Computed values

Formula & Symmetry & Functional & Result \\
\hline
Cr$_2$CoGa & P3m1, #156 & r2SCAN & energy of formation -0.06 eV/atom \\
Cs$_2$SbH & Cmcm, #63 & r²SCAN+rVV10 & volume 38.0 Å³/atom \\
Rh$_2$Si$_2$Se & Pnma, #62 & r²SCAN+rVV10 & volume 15.7 Å³/atom \\
Li$_5$Mg$_3$GeN$_5$ & P1, #1 & G0W0@r²SCAN, before the exciton & computed band gap by G0W0, before the exciton 4.10 eV \\
Cu2Zr2O5 & P-1 & r2SCAN & largest atomic moment 0.60 μB; magnetisation 0.03 T; size of the spin polarisation at Fermi level 5 %; lead of parallel spins over the best other order -13 meV per magnetic atom \\
SrNiIrO$_6$ & P312, #149 & r²SCAN+U & energy of formation -1.40 eV/atom \\
Ni3MoO6 & P-1 & r²SCAN+U & largest atomic moment 1.69 μB; magnetisation 0.00 T; lead of parallel spins over the best other order -73 meV per magnetic atom \\
La$_2$NbO$_4$ & I4/m, #87 & r²SCAN+rVV10 & energy of formation -3.26 eV/atom \\
ScGaAl2O6 & Cm & r2SCAN & energy of formation -3.09 eV/atom \\
LiV4Co2B12 & Immm & r2SCAN & net moment 0.00 μB/atom \\
vanadium monoxide & C2/m, #12 & r²SCAN+U & shear modulus 109 GPa; Young's modulus 273 GPa \\
AuPSe$_4$ & P$\bar{1}$, #2 & rev-vdW-DF2 & computed least direct gap 0.96 eV \\